A15 Nb3Ir, +1% biaxial strain in the (001) plane / HSE06 / lowest zone-center optical phonon frequency (negative if imaginary) 118.5 cm-1
ScNbO4 (Cmc21), +1.6% biaxial strain in the (001) plane / PET-MAD-S 1.6 (machine-learned potential) / lowest zone-center optical phonon frequency (negative if imaginary) -47.37 cm-1
CdZn4Se5 (R3m), -2.25% biaxial strain in the (0001) plane / HSE06 / lowest zone-center optical phonon frequency (negative if imaginary) 31.24 cm-1
Zr3Si3N8 (R-3m) / r²SCAN / lowest zone-center optical phonon frequency (negative if imaginary) 131.8 cm-1